Simulation summary

harmonic transition-state theory on r²SCAN+rVV10//rev-vdW-DF2 predicts that MoBr$_2$* dissociation into MoBr* and Br* on the Si-terminated (112) surface of tetragonal MoSi$_2$ with 12.1 preadsorbed O atoms per nm² (1.24 nm² cell) (remark: the same calculation in rev-vdW-DF2 missed its lab check on clean surfaces' barriers; the surface itself rearranges; the layer rearranges into a higher form than its reference, and a lower one may exist; the layer has a lower arrangement that the search missed; the saddle has no imaginary mode on a rigid slab; may include a further rebuilding of the surface; the products may have a lower form, or attract) has a log10 of the reverse rate coefficient in s⁻¹ per surface site at 300 °C, for unit coverages of the reacting species of 3.9.

harmonic transition-state theory on r²SCAN+rVV10//rev-vdW-DF2 gives the reaction Mo(PF2)2(PF3)2* → Mo(PF2)2(PF3)* + PF3* on Mo(110) (remark: the same calculation in rev-vdW-DF2 missed its lab check on barriers; a ligand is bound by another atom than usual; only an estimate, as no saddle converged) a log10 of the reverse rate coefficient in s⁻¹ per surface site at 300 °C, for unit coverages of the reacting species of 3.6.

harmonic transition-state theory on optB88-vdW//rev-vdW-DF2 predicts that the elementary step SiH* → H* + Si* on F/Ru(0001) (F precoverage 11.8 nm⁻²) (1.02 nm² cell) (remark: the same calculation in rev-vdW-DF2 missed its lab check on clean surfaces' barriers; only an estimate, as no saddle converged) has a log10 of the reverse rate coefficient in s⁻¹ per surface site at 300 °C, for unit coverages of the reacting species of 9.9.

harmonic transition-state theory on optB88-vdW//rev-vdW-DF2 gives the reaction TiI4* + SiCl3* → TiI3* + SiCl3I* on Si-terminated C49-TiSi2(021) (axes a < c < b) (remark: the same calculation in rev-vdW-DF2 missed its lab check on barriers; close to its periodic image, so may depend on the cell's size; further bonds break past the saddle) a log10 of the reverse rate coefficient in s⁻¹ per surface site at 300 °C, for unit coverages of the reacting species of 11.4.